Computed values

According to r2SCAN+rVV10, Tl3ZrBr7 (No. 8) has an atomic volume of 35.5 Å3/atom.

At the r²SCAN level, WMoO6 (R3m) shows a volumetric mass density of 5.54 g/cm³.

At the r²SCAN level, ScRhBi (F-43m) shows a N(EF) of 0.86 per eV per atom.

At the r2SCAN with spin–orbit coupling level, V2Ni9Sb (No. 123) shows a magneto-crystalline anisotropy energy density K_MCA of 0.070 MJ/m³ and an E_MCA of 0.030 meV per magnetic atom.

At the r²SCAN level, Fe7Pt6 (R-3m) (remark: metallic, and in good metals electrons carry most of the heat) shows a B/G of 3.46, a speed of longitudinal sound waves of 4.46 km s⁻¹, a S-wave velocity VS of 2.04 km s⁻¹, a mean acoustic wave velocity of 2.30 km s⁻¹, a Debye temperature TD of 287 K and a minimum lattice thermal conductivity of 0.84 W/(m K).

According to r²SCAN, TiTa2B4 (No. 71) has a theoretical band gap including spin-orbit coupling of 0.00 eV.

At the r²SCAN level, YRuGa4 (No. 51) shows an average interband ε₂ between 800 and 2500 nm of 23.

At the r2SCAN+rVV10 level, Pb5Te4Se (No. 139) shows a m*_DOS (electrons) of 0.63 mₑ, a CB effective density of states at room temperature of 1.3e+19 per cm³, a gap to the next-higher conduction band of 0.37 eV, a valence-band hole effective mass of 0.16 mₑ, an effective hole mass for density of states calculations of 0.52 mₑ and an effective density of states for holes at room temperature of 9.5e+18 per cm³.

At the r²SCAN level, NaMg2GaS4 (No. 121) shows a theoretical band gap of 3.72 eV.

At the r2SCAN+rVV10 level, Rb4Ge(P2S6)2 (No. 15) shows an average QTAIM atomic volume of Rb of 28.0 Å³, an average QTAIM atomic volume of Ge of 12.6 Å³, an average QTAIM atomic volume of P of 10.8 Å³ and an average QTAIM atomic volume of S of 32.9 Å³.

According to r²SCAN, LaIrAl4Si2 (No. 123) has an interband imaginary permittivity ε″ at 0.5 eV of 35, an interband imaginary permittivity ε″ at 0.75 eV of 27, an interband imaginary permittivity ε″ at 1 eV of 26, an interband imaginary permittivity ε″ at 1.25 eV of 29, an interband imaginary permittivity ε″ at 1.5 eV of 25 and an interband imaginary permittivity ε″ at 2 eV of 24.

According to r²SCAN, Mg2NiCu5 (No. 123) has a Ni-site Vzz of -2.63 ×10²¹ V/m², an electric field gradient asymmetry η at the nickel nucleus of 0.00, a magnitude of e²qQ/h at the Ni site of 10.3 MHz and a position of the highest-frequency peak in the nickel NQR spectrum of 5.16 MHz.

At the HSE06 level, cubic spinel calcium ferrite shows a theoretical band gap of 3.43 eV. In experiments on CaFe2O4 (orthorhombic, Pnma), the band gap is 1.9 eV.

At the HSE06 level, Cs2SrZn3F12 (No. 166) shows a theoretical Eg (one spin channel) of 7.90 eV.

At the r²SCAN level, MoCr2 (Cmcm) shows a Mo-site Vzz of -1.78 ×10²¹ V/m², an electric field gradient asymmetry η at the molybdenum nucleus of 0.55, a magnitude of e²qQ/h at the Mo site of 0.947 MHz and a position of the highest-frequency peak in the molybdenum NQR spectrum of 0.270 MHz.

At the r2SCAN+rVV10 level, CeYTe3 (No. 63) shows a mh* (∥ c) of 0.29 mₑ, a hole mass along the b-axis of 0.82 mₑ and an a-axis hole effective mass of 0.94 mₑ.

At the r2SCAN+rVV10 level, Sr3Pd2Sb3 (No. 63) shows an occupation n_4d per Pd atom of 9.5, a centroid of the occupied Pd 4d PDOS (EF = 0) of -2.83 eV, an occupation n_5s per Sb atom of 1.7, a centroid of the occupied Sb 5s PDOS (EF = 0) of -9.42 eV, an occupation n_5p per Sb atom of 4.2 and a centroid of the occupied Sb 5p PDOS (EF = 0) of -2.57 eV.

At the r²SCAN level, MgZrPd (No. 189) (remark: metallic, and in good metals electrons carry most of the heat) shows a B/G of 4.44, a speed of longitudinal sound waves of 4.67 km s⁻¹, a S-wave velocity VS of 1.95 km s⁻¹, a mean acoustic wave velocity of 2.20 km s⁻¹, a Debye temperature TD of 246 K and a minimum lattice thermal conductivity of 0.67 W/(m K).

According to r²SCAN, KRa2ReO6 (No. 14) has an atomic volume of 16.8 Å3/atom.

According to r²SCAN, V2Pd5Pt5 (No. 12) has a highest spin moment in any atom-centred sphere of 1.20 Bohr magnetons.

According to r2SCAN+rVV10, C2H3F2NO (No. 14) has a magnitude of e²qQ/h at the N site of 2.80 MHz and a position of the highest-frequency peak in the nitrogen NQR spectrum of 2.34 MHz.

At the r²SCAN level, La3Pt2Sn3 (No. 63) shows a heat of formation of -1.09 eV/atom.

At the r²SCAN level, PuOF (P4/nmm) shows an electron band mass of 8.00 mₑ.

According to r2SCAN with spin–orbit coupling, MnSn2O6 (No. 136) has a magneto-crystalline anisotropy energy density K_MCA of -0.14 MJ/m³, an E_MCA of -0.088 meV per magnetic atom and a spin contribution to the magnetization of 0.35 T.